Calculated properties

3C-SiC in F-43m, B on Si's site next to P on Si's site, 3C polytype, charge 0, Cs symmetry, local vibrational mode: the 2nd highest of 4, mostly of atoms other than the defect's P and B, in a phonon gap; r²SCAN; share of the mode's kinetic energy (on a C 1.75 Å from the defect's B, the higher in share of 2 such) 0.25; share of the mode's kinetic energy (on a C 1.75 Å from the defect's B, the lower in share of 2 such) 0.18; share of the mode's kinetic energy (on a C 1.77 Å from the defect's B) 0.10; share of the mode's kinetic energy (on a C 1.83 Å from the defect's P, the higher in share of 2 such) 0.04; share of the mode's kinetic energy (on a C 1.82 Å from the defect's P) 0.04; share of the mode's kinetic energy (on a C 1.83 Å from the defect's P, the lower in share of 2 such) 0.03
amorphous SiO₂ with 1.4 × 10¹⁴ free OH groups/cm², etch step (*O)Si(OH)3 + H2O(g) + H2O(g) → *OH + H2O(g) + Si(OH)4(g) (H2O breaking the last Si-O back bond, with a second H2O as the proton's relay; once the site has reacted with 2 H2O), initial coordination shell of the reacting Si: 4 O at 1.62, 1.63, 1.63 and 1.64 Å, scissile bond 1.64 Å, supercell area 1.45 nm²; transition-state theory on RPBE//r2SCAN+rVV10 (remark: r2SCAN+rVV10 missed its lab check on barriers; a higher saddle may lie on the way; one patch of a glass that a learned potential made; one site of one small amorphous model; the barrier may be largely the molecule's release from another site; the surface is metastable, as it has a lower form); log10 of the rate constant of crossing the barrier in s⁻¹ (from the adsorbed state, 25 °C) -20.8; log10 of the rate constant of crossing the barrier in s⁻¹ (from the adsorbed state, 250 °C) -6.2; log10 of the rate constant of crossing the barrier in s⁻¹ (from the adsorbed state, 600 °C) 1.5
Ga-site vacancy with 2 H atoms added, near the interface of Al₂O₃ on (0001) GaN, 3.4 Å from the Al₂O₃/Ga-face GaN(0001) interface (interface 1), on the GaN side; r²SCAN (remark: one site in one model; not checked against measurements); binding energy (positive if bound) relative to 2 free H atoms (charge 0 before and after) 9.52 eV; binding energy (positive if bound) relative to 2 free H atoms (charge -1 before and after) 9.99 eV; binding energy (positive if bound) relative to 2 free H atoms (Fermi level at the CBM of GaN) 7.78 eV
amorphous InGaZnO₄ generated with a cooling rate of 3 K/ps, O atom (neighbours Zn at 1.94 Å (which has 4 O), Zn at 2.03 Å (4 O), Zn at 2.11 Å (4 O), In at 2.13 Å (6 O); 3.46 Å from the defect) at an O vacancy (charge +2; the missing O was bonded to 2 In and 2 Zn; nearest metals Zn at 2.1 Å, In at 2.2 Å, In at 2.3 Å, Zn at 2.5 Å and Ga at 2.7 Å), 1 eV broadening, energies calibrated against the measured ZnO peak; r2SCAN with half a core hole (remark: not checked against measurements; a learned potential made the glass; includes a lasting rearrangement of the glass); peak cross-section of the O K-edge absorption (1st of 4 peaks) 1.19 Mb; peak cross-section of the O K-edge absorption (2nd of 4 peaks) 1.00 Mb; peak cross-section of the O K-edge absorption (3rd of 4 peaks) 0.49 Mb; peak cross-section of the O K-edge absorption (4th of 4 peaks) 0.49 Mb
adsorbate-free Ru(0001), band of the rock of CH3 bonded to O (2 modes per cell) at the reacting site before the step OMe* → O* + CH3* (earlier: OMe is adsorbed alone), 1.0 nm² supercell; r2SCAN+rVV10 (remark: not checked against measurements); infrared intensity (per cell, field normal to the surface) 0.0 km/mol
InAl₃P₄ in #215, O substituting for P (O_P), ordered phase of the alloy; r²SCAN; distance from the O atom to its nearest neighbour, Al (charge +1) 1.85 Å; displacement of the O atom from the lattice site (charge +1) 0.56 Å; distance from the O atom to its nearest neighbour, Al (charge -1) 1.76 Å; displacement of the O atom from the lattice site (charge -1) 1.02 Å
Rh(acac)3 on Rh(111) with 11.4 preadsorbed Al atoms per nm², 1.57 nm² cell, acac: acetylacetonate; rev-vdW-DF2 (remark: this method missed its lab check on clean surfaces; the surface itself rearranges; the layer has a lower arrangement that the search missed; the search may have missed a lower arrangement of the layer); adsorption energy (negative if bound) -3.46 eV; change in adsorption energy from the clean surface (positive if weaker) -1.02 eV
amorphous indium-gallium oxide (3:1 In:Ga), O atom (bonded to 4 In; 2.79 Å from the defect) at interstitial H (charge +1; as a hydroxyl; nearest metals In at 2.4 Å, In at 2.4 Å, In at 2.8 Å, In at 2.9 Å and In at 2.9 Å); r²SCAN (remark: such values missed their lab check; a learned potential made the glass); quadrupole coupling C_Q of ¹⁷O -2.26 MHz; field-gradient asymmetry η 0.61